crystal & symmetry & case & theory & remark & result \\
\hline
LaIrGe3 & I4mm & on the lattice of LaIrSi3 & PBEsol & - & density of states within about 0.2 eV of the Fermi level 0.274 states/eV per atom \\
hexagonal manganese(II) telluride & P6$_{3}$/mmc & - & PBEsol & doubtful & density of states within about 0.2 eV of the Fermi level 0.352 states/eV per atom \\
CoRhAsBi & P3m1 & - & AM05 & - & density of states within about 0.2 eV of the Fermi level 0.726 states/eV per atom; mean Fermi velocity 4.327 10⁵ m/s \\
tetragonal Hg$_{3}$PtSe$_{3}$Te & P4/mmm & - & PBEsol & doubtful & density of states within about 0.2 eV of the Fermi level 0.448 states/eV per atom \\